Simulation summary

Within DFT-PBEsol, Fe3CoPtNi7 in Pmmm (+1% biaxial strain in the (001) plane, other dimensions held) is found to have a density of states N(E) averaged over approximately E_F ± 0.4 eV of 0.859 states/eV per atom, a spin polarization ratio near the Fermi energy of -55.99 %, a largest single-site spin moment (m_max) of 2.916 Bohr magnetons, a strain energy of 3.321 meV/atom and an avg. in-plane stress (+ = tension) of 4.703 GPa. Mn3FeCo2Ni6 in Pmm2 (-2% biaxial strain in the (001) plane) was studied in HISS, where its density of states N(E) averaged over approximately E_F ± 0.4 eV equals 0.350 states/eV per atom, its spin polarization ratio near the Fermi energy equals -52.92 % and its largest single-site spin moment (m_max) equals 3.836 Bohr magnetons. Within r2SCAN+D3(BJ)-ATM, C12H12Br4CuN2 in P-1 (cell parameters taken from C12H12Cl4CuN2) (remark: doubtful: a missing or small moment may come from starting with too little spin, or none) is found to have a density of states N(E) averaged over approximately E_F ± 0.4 eV of 0.083 states/eV per atom. Sr2AgHgBi2 intermetallic in P3m1 ((0001) biaxial strain, ε = +1.5%) was studied in DFT-PBEsol, where its density of states N(E) averaged over approximately E_F ± 0.4 eV equals 0.338 states/eV per atom, its strain energy equals 2.151 meV/atom and its avg. in-plane stress (+ = tension) equals 0.601 GPa. Within DFT-PBEsol, Cr3Ti4C2N5 in R3m is found to have a density of states N(E) averaged over approximately E_F ± 0.4 eV of 0.558 states/eV per atom, a spin polarization ratio near the Fermi energy of 28.85 % and a largest single-site spin moment (m_max) of 2.172 Bohr magnetons. Pt3Nb2S4Se6 in P3m1 was studied in HSE06+D3(BJ), where its density of states N(E) averaged over approximately E_F ± 0.4 eV equals 0.248 states/eV per atom. TiNbO4 in C2/m was studied in DFT-HSE06 (remark: doubtful: the average over energy may be far from the value at the Fermi level itself, and can even change the other way), where its density of states N(E) averaged over approximately E_F ± 0.4 eV equals 0.230 states/eV per atom. Ge5Si7C4 in Pm (at 10 GPa) was studied in DFT-PBEsol, where its density of states N(E) averaged over approximately E_F ± 0.4 eV equals 0.121 states/eV per atom. ordered VS0.5Se1.5 in Pmn2_1 was studied in DFT (LDA), where its density of states N(E) averaged over approximately E_F ± 0.4 eV equals 0.726 states/eV per atom, its spin polarization ratio near the Fermi energy equals 13.10 % and its largest single-site spin moment (m_max) equals 0.700 Bohr magnetons. LaSc3Co4Ge2Si2 in I4mm (-1% biaxial strain in the (001) plane) was studied in DFT-r2SCAN, where its density of states N(E) averaged over approximately E_F ± 0.4 eV equals 0.613 states/eV per atom, its strain energy equals 1.570 meV/atom and its avg. in-plane stress (+ = tension) equals -1.804 GPa. ZrV2WN2 (zirconium vanadium tungsten nitride) in P2_1/m was studied in DFT-PBEsol, where its density of states N(E) averaged over approximately E_F ± 0.4 eV equals 0.493 states/eV per atom and its relative energy vs. P4mm ordering equals -88.25 meV/atom. CoZr4N5 (cobalt zirconium nitride) in I4/m (treated as non-magnetic) was studied in vdW-DF2, where its density of states N(E) averaged over approximately E_F ± 0.4 eV equals 0.602 states/eV per atom. Within DFT-r2SCAN, BaMn4InO7 (barium manganese indium oxide) in F-43m is found to have a density of states N(E) averaged over approximately E_F ± 0.4 eV of 0.248 states/eV per atom, a spin polarization ratio near the Fermi energy of 99.46 % and a largest single-site spin moment (m_max) of 4.237 Bohr magnetons. Within DFT-r2SCAN, Pb4V3O10 (lead vanadium oxide) in I4/mmm is found to have a density of states N(E) averaged over approximately E_F ± 0.4 eV of 0.323 states/eV per atom, a spin polarization ratio near the Fermi energy of 97.32 % and a largest single-site spin moment (m_max) of 1.084 Bohr magnetons. RuCu3Al8 intermetallic in C222 ((010) biaxial strain, ε = +3.6%) was studied in rSCAN, where its density of states N(E) averaged over approximately E_F ± 0.4 eV equals 0.375 states/eV per atom. Cu5Co7 intermetallic in P3m1 was studied in DFT-PBEsol, where its density of states N(E) averaged over approximately E_F ± 0.4 eV equals 0.871 states/eV per atom, its spin polarization ratio near the Fermi energy equals -55.04 % and its largest single-site spin moment (m_max) equals 1.660 Bohr magnetons.